Calculated properties

MACE-MPA-0 (machine-learned potential) run on Fe2PdNi (P4/mmm), (001) biaxial strain, ε = -1.5% finished: E(ε) − E(0) = 3.929 meV atom⁻¹, mean in-plane stress σ_∥ (positive = tensile) = -3.468 GPa
DFT-PBEsol run on PdNiP (P-62m) finished: electronic DOS in a window of about ±0.2 eV centered on the Fermi energy = 0.628 states/eV per atom
DFT-PBE run on LaNdCuO4 (I4mm), -2.4% axial strain in the [110] direction finished: mean ε_trans = 0.646 %
DFT-PBEsol run on ScInGa2O6 (R3), R3 configuration, 50% heteroatomic pairs finished: density = 6.000 g/cm^3, mean nearest-neighbor separation = 1.986 angstrom, unit cell dimension a = 5.208 angstrom, lattice constant c = 27.94 angstrom
DFT-HSE06 run on vanadium disulfide, atomically thin sheet (remark: doubtful: the run may have ended in a false, metastable or unconverged electronic or spin state) finished: net spin moment = 0.33 Bohr magnetons per atom
PBE+U run on Eu2Mn12Co5 (R-3m) finished: largest on-site spin moment = 6.660 μB
DFT-PBEsol run on TiNiGeSi (Pm), (001) biaxial strain, ε = -0.8% finished: electronic DOS in a window of about ±0.2 eV centered on the Fermi energy = 0.598 states/eV per atom, E(ε) − E(0) = 1.124 meV atom⁻¹, mean in-plane stress σ_∥ (positive = tensile) = -1.637 GPa
PET-OMat-S (machine-learned potential) run on In7GaAsSb7 (R3m), +2.4% axial strain in the [0001] direction finished: average volume per atom = 35.4 Å³ per atom
DFT-PBEsol run on Ru2Co3Ag5 (P-6m2) finished: net spin moment = 0.41 Bohr magnetons per atom
WC run on GaAlN2 (P3m1), (0001) biaxial strain, ε = +2% finished: calculated direct gap E_g,dir = 2.619 eV
DFT (LDA) run on AlTaO4 (P-4m2) finished: calculated direct gap E_g,dir = 3.406 eV
DFT-PBE run on Pb2HfTiO6 (Pmm2) (remark: doubtful) finished: directionally averaged hole effective mass (harmonic mean) = 0.489 m_e